[r²SCAN + a Boltzmann size-effect model] Li₂MgIn (Fm3̄m, #225), (111)-oriented single crystal, current in the (111) plane at 90° to [101̄], completely diffuse boundary scattering at the surfaces (remark: not checked against measurements; its bulk resistivity comes from a calculation that missed its lab check): electrical resistivity at T = 295 K for a square cross-section interconnect line with 5 nm width = 32.5 μΩ·cm, electrical resistivity at T = 295 K for a square cross-section interconnect line with 10 nm width = 20.5 μΩ·cm, electrical resistivity at T = 295 K for a square cross-section interconnect line with 20 nm width = 14.4 μΩ·cm
[r²SCAN + a Boltzmann size-effect model] Pd₂Be (I4/mmm, #139), (101)-oriented single crystal, current in the (101) plane at 90° to [010], completely diffuse boundary scattering at the surfaces (remark: not checked against measurements; its bulk resistivity comes from a calculation that missed its lab check): electrical resistivity at T = 295 K for a square cross-section interconnect line with 5 nm width = 26.4 μΩ·cm, electrical resistivity at T = 295 K for a square cross-section interconnect line with 10 nm width = 15.5 μΩ·cm, electrical resistivity at T = 295 K for a square cross-section interconnect line with 20 nm width = 9.97 μΩ·cm
[r²SCAN + a Boltzmann size-effect model] B2 ScAl, monocrystalline with (001) top facet, current flow along [100], zero surface specularity (remark: not checked against measurements; its bulk resistivity comes from a calculation that missed its lab check): electrical resistivity at T = 295 K for a square cross-section interconnect line with 5 nm width = 52.7 μΩ·cm, electrical resistivity at T = 295 K for a square cross-section interconnect line with 10 nm width = 33.2 μΩ·cm, electrical resistivity at T = 295 K for a square cross-section interconnect line with 20 nm width = 23.4 μΩ·cm
[r²SCAN + a Boltzmann size-effect model] L12 ScGa₃, monocrystalline with (111) top facet, current flow along [101̄], zero surface specularity (remark: not checked against measurements; its bulk resistivity comes from a calculation that missed its lab check): electrical resistivity at T = 295 K for a square cross-section interconnect line with 5 nm width = 28.8 μΩ·cm, electrical resistivity at T = 295 K for a square cross-section interconnect line with 10 nm width = 20.8 μΩ·cm, electrical resistivity at T = 295 K for a square cross-section interconnect line with 20 nm width = 16.6 μΩ·cm
[r²SCAN + a Boltzmann size-effect model] fcc Cu, (110)-oriented single crystal, current in the (110) plane at 90° to [11̄0], completely diffuse boundary scattering at the surfaces (remark: not checked against measurements): electrical resistivity at T = 295 K for a square cross-section interconnect line with 5 nm width = 16.2 μΩ·cm, electrical resistivity at T = 295 K for a square cross-section interconnect line with 10 nm width = 8.94 μΩ·cm, electrical resistivity at T = 295 K for a square cross-section interconnect line with 20 nm width = 5.25 μΩ·cm
[r²SCAN + a Boltzmann size-effect model] Sc₃MgRu₂ (P4/mmm, #123), (100)-oriented single crystal, current in the (100) plane at 90° to [010], completely diffuse boundary scattering at the surfaces (remark: not checked against measurements; its bulk resistivity comes from a calculation that missed its lab check): electrical resistivity at T = 295 K for a square cross-section interconnect line with 5 nm width = 19.5 μΩ·cm, electrical resistivity at T = 295 K for a square cross-section interconnect line with 10 nm width = 15.0 μΩ·cm, electrical resistivity at T = 295 K for a square cross-section interconnect line with 20 nm width = 12.7 μΩ·cm
[r²SCAN + a Boltzmann size-effect model] Re2C (P63/mmc), (11-20) top surface, current in that plane and perpendicular to [1-100], single crystal with fully diffuse surfaces (remark: not checked against measurements; its bulk resistivity comes from a calculation that missed its lab check): electrical resistivity at T = 295 K for a square cross-section interconnect line with 5 nm width = 9.65 μΩ·cm, electrical resistivity at T = 295 K for a square cross-section interconnect line with 10 nm width = 7.09 μΩ·cm, electrical resistivity at T = 295 K for a square cross-section interconnect line with 20 nm width = 5.72 μΩ·cm
[r²SCAN + a Boltzmann size-effect model] L10 PtZn (P4/mmm), (101) top surface, current along [010], single crystal with fully diffuse surfaces (remark: not checked against measurements; its bulk resistivity comes from a calculation that missed its lab check): electrical resistivity at T = 295 K for a square cross-section interconnect line with 5 nm width = 35.1 μΩ·cm, electrical resistivity at T = 295 K for a square cross-section interconnect line with 10 nm width = 19.7 μΩ·cm, electrical resistivity at T = 295 K for a square cross-section interconnect line with 20 nm width = 11.7 μΩ·cm
[PBEsol + a Boltzmann size-effect model] NbAu₂ (P6/mmm, #191), monocrystalline with (112̄0) top facet, current flow along [0001], zero surface specularity (remark: not checked against measurements; its bulk resistivity comes from a calculation that missed its lab check; the phonons aren't converged; the lattice has imaginary phonons at 295 K in one or more functionals): electrical resistivity at T = 295 K for a square cross-section interconnect line with 5 nm width = 14.3 μΩ·cm, electrical resistivity at T = 295 K for a square cross-section interconnect line with 10 nm width = 12.4 μΩ·cm, electrical resistivity at T = 295 K for a square cross-section interconnect line with 20 nm width = 11.2 μΩ·cm
[r²SCAN + a Boltzmann size-effect model] hexagonal Laves phase LuOs₂, (101̄0)-oriented single crystal, current in the (101̄0) plane at 90° to [1̄21̄0], completely diffuse boundary scattering at the surfaces (remark: not checked against measurements; its bulk resistivity comes from a calculation that missed its lab check; the mean free path is too short for Boltzmann transport to be reliable): electrical resistivity at T = 295 K for a square cross-section interconnect line with 5 nm width = 54.7 μΩ·cm, electrical resistivity at T = 295 K for a square cross-section interconnect line with 10 nm width = 51.3 μΩ·cm, electrical resistivity at T = 295 K for a square cross-section interconnect line with 20 nm width = 49.6 μΩ·cm
[r²SCAN with spin–orbit coupling + a Boltzmann size-effect model] rock-salt HfN (Fm-3m), averaged over orientations, single crystal with fully diffuse surfaces (remark: not checked against measurements; its bulk resistivity comes from a calculation that missed its lab check): electrical resistivity at T = 295 K for a square cross-section interconnect line with 5 nm width = 29.2 μΩ·cm, electrical resistivity at T = 295 K for a square cross-section interconnect line with 10 nm width = 22.3 μΩ·cm, electrical resistivity at T = 295 K for a square cross-section interconnect line with 20 nm width = 19.0 μΩ·cm, electrical resistivity at T = 295 K for a square cross-section interconnect line with 50 nm width = 17.2 μΩ·cm
[r²SCAN + a Boltzmann size-effect model] PtAg3 (Pm-3m), (001) top surface, current in that plane and perpendicular to [100], single crystal with fully diffuse surfaces (remark: not checked against measurements; its bulk resistivity comes from a calculation that missed its lab check): electrical resistivity at T = 295 K for a square cross-section interconnect line with 5 nm width = 25.2 μΩ·cm, electrical resistivity at T = 295 K for a square cross-section interconnect line with 10 nm width = 13.8 μΩ·cm, electrical resistivity at T = 295 K for a square cross-section interconnect line with 20 nm width = 8.02 μΩ·cm